compound & space group & theory & hole effective mass at 4° from the a axis [m_0] & b-axis hole mass mh,b [m_0] & hole effective mass at 4° from the normal to the ab plane [m_0] \\
\hline
Pb2Cu(AsO4)2 & C2/m & r2SCAN & 4.3 & 5.1 & 19 \\